First-principles data

Q: What does DFT-r2SCAN give for NbKTe₂ in No. 166?
A: The volume per atom is 31 Å3/atom.

Q: What does DFT-r2SCAN give for PdNi₃Co₄ in No. 38?
A: The mass per unit volume is 9.53 g/cm3, the energy relative to competing phases is 45 meV per atom, the cohesive energy is 4.60 eV atom⁻¹ and the total DOS at the Fermi energy is 0.57 per eV per atom.

Task: estimate the DFT-r2SCAN result for the (113) SnFe₄MoTi₂ surface in No. 123.
Answer: surface energy γ 2.1 J/m^2

Q: What does r2SCAN+rVV10 give for Sc₂BiSe₅ in No. 15?
A: The ΔEf is -1.3 eV atom⁻¹.

Task: estimate the r2SCAN+rVV10 result for Au₄YP₂F in No. 65.
Answer: calculated E_gap 0.0 eV

Task: estimate the r2SCAN+rVV10 result for CoMgS₂ in No. 122.
Answer: largest site-resolved magnetic moment 2.28 μB, magnetic polarization J 0.00 T and energetic preference for ferromagnetism over the lowest-lying alternative ordering -92 meV per magnetic atom

Task: estimate the PBEsol+DMFT at 600 K, paramagnetic result for Ba8Sc2Cr4Hf5Ge2V2O20 in P4/mmm (double counting: following, bands: pbesol, kelvin: 600).
Answer: calculated paramagnetic-phase band gap from dynamical mean-field theory 0.0 eV, DMFT quasiparticle mass enhancement m*/mb 2.46, Sommerfeld constant per formula unit calculated within DMFT 80.3 mJ/(mol K²), long-lived local magnetic moment (DMFT) 1.50 μB and DMFT local moment μ_loc (instantaneous) 2.55 μB

Task: estimate the DFT-r2SCAN result for FeSi₂B₁₂ in No. 62.
Answer: ΔEf 0.0 eV atom⁻¹

Q: What does DFT-HSE06 give for PdSiS3 in Pbam?
A: The calculated E_gap is 2.4 eV.

Q: What does r2SCAN+rVV10 give for BiLi₅O in No. 33?
A: The magnetization M is 0.0 μ_B/atom.

Q: What does DFT-r2SCAN give for Zn₃MgS₄ in No. 166?
A: The volume per atom is 17 Å3/atom.

Q: What does r2SCAN+rVV10 give for InAlSe2S in P61?
A: The magnetization M is 0.0 μ_B/atom.

Task: estimate the r2SCAN+rVV10 result for NbCuSiSb in Cmcm.
Answer: volume per atom 17 Å3/atom

Task: estimate the derived from r2SCAN and from AFQMC on cohesion (with the RPA's size correction) result for Al₃InN₄ in No. 8.
Answer: AFQMC cohesive energy per unit volume 0.454 eV/Å³

Task: estimate the r2SCAN+rVV10 result for NbCrP3 in C2/m.
Answer: mass per unit volume 5.15 g/cm3, energy relative to competing phases 130 meV per atom, cohesive energy 4.82 eV atom⁻¹ and total DOS at the Fermi energy 0.29 per eV per atom

Task: estimate the r2SCAN+rVV10 result for the (001) GaInGe₂Te surface in No. 74.
Answer: surface energy γ 0.8 J/m^2